| Formula | Case | Method | ³⁵Cl quadrupole coupling constant [MHz] | Voronoi spin population of the atom [electrons] |
|---|---|---|---|---|
| monoclinic ZrO2 | vacancy–Cl complex (VO–ClO), charge 0, spin 1/2, on the O site with 3 Zr at a mean 2.09 Å and the O site with 3 Zr at a mean 2.09 Å, about C1 symmetry, nucleus: Cl with 4 Zr at 2.42 to 3.11 Å and 2 O at 2.69 to 2.71 Å, part of the defect, 2.42 Å from the atom with the most spin | PBEsol on HSE06 geometries | 11.2 | 0.033 |